{"formula": "α-aluminum(III) oxide", "sg": "R-3c, no. 167", "case": "Hf(Al)–H(i) center, charge -1, C1 but nearly C3 symmetry, local vibrational mode: the 2nd highest of 3", "xc": "PBEsol at r²SCAN's lattice", "mode frequency (harmonic) [cm-1]": 1142}
{"formula": "SiO2(101) (α-cristobalite, 4.9 single silanols/nm²)", "case": "band of the skeletal bend at CH bonded to two C (mixed with the C-C stretch of CH bonded to two C; skeletal bend at C bonded to two C and Si; the higher in wavenumber of 2 such; one mode per cell) at the reacting site after the step O-H* + SiPh(OMe)3 → O-SiPh(OMe)2* + MeOH, 1.6 nm² surface cell", "xc": "rev-vdW-DF2", "remark": "such values missed their lab check in r2SCAN+rVV10; the product may have lower forms", "harmonic normal-mode frequency [cm-1]": 992}
{"formula": "Si(001)-2×1 with adsorbed H on all spectator sites", "case": "band of the rock of GeH3 bonded to Si (mixed with the rock of GeH3 bonded to Ge; motion of the slab's own bonds; 2 modes per cell) at the reacting site after the step Ge2H6(g) → GeH3* + GeH3* (at neighbouring atoms of two dimers in one row (bare Si and bare Ge)), 2.4 nm² surface cell", "xc": "DFT (PBEsol)", "remark": "the product may have lower forms", "intensity-weighted average harmonic wavenumber [cm-1]": 452}
{"formula": "β-Si3N4(0001) functionalized with NH2 at 6.0/nm² and NH at 6.0/nm²", "case": "band of the N-H stretch of NH bonded to Mo and N (mixed with the antisymmetric N-H stretch of hydrogen-bonded NH2 bonded to N; one mode per cell) at the reacting site after the step N-MoF5* + N2H4 → N-MoF4(NHNH2)* + HF (earlier: MoF6 binds at N-H and loses F as HF; one surface proton had also moved), 1.5 nm² surface cell", "xc": "DFT (PBEsol)", "remark": "such values missed their lab check in r2SCAN+rVV10; the product may have lower forms", "harmonic normal-mode frequency [cm-1]": 3417}
{"formula": "monoclinic hafnium(IV) oxide", "case": "S(O)–H(i) center, charge +3, at a 3-fold site of O, C1 symmetry, local vibrational mode: the 2nd highest of 2, a bend or wag of H across its bond to O", "xc": "HSE06 at r²SCAN's lattice", "mode frequency (harmonic) [cm-1]": 953}
{"formula": "4H-carborundum", "sg": "P63mc, no. 186", "case": "Cl(C)–H(i) center, 4H polytype, charge +1, C1 symmetry, local vibrational mode: the 3rd highest of 3, a bend or wag of H across its bond to Si", "xc": "DFT (r2SCAN)", "mode frequency (harmonic) [cm-1]": 1305}